Calculated properties

formula	case	method	remark	result
tetragonal P42/nmc HfO2	in-plane lattice fixed to the polar phase's (011) plane at -3% biaxial strain, most stable orientation of this phase	DFT (LDA)	the same calculation in r2SCAN+rVV10 missed its lab check; the tetragonal cell is distorted, and is tetragonal only on average	mean static dielectric constant at fixed strain 17.6; static ε^S_33 in the film frame, fourfold axis at ~45° to the film normal 14.1; lowest principal clamped static permittivity ε^S 13.2; intermediate principal component of the static permittivity tensor (clamped) 18.8; largest principal static relative permittivity ε^S 20.7
ZrO2 with the monoclinic P21/c structure, Al acceptors on 6.25% of the cation sublattice, O-site vacancies (1.56%) providing charge compensation	in-plane lattice fixed to the polar phase's (001) plane at +3% biaxial strain, most stable orientation of this phase, one Zr30Al2O63 special quasirandom structure	r2SCAN+rVV10	not checked against measurements	mean static dielectric constant at fixed strain 19.4; out-of-plane static dielectric constant at constant strain, long and twofold axes lying in the film plane 21.2; average high-frequency dielectric constant ε_∞ 4.73; lowest principal clamped static permittivity ε^S 16.6; intermediate principal component of the static permittivity tensor (clamped) 19.9; largest principal static relative permittivity ε^S 21.6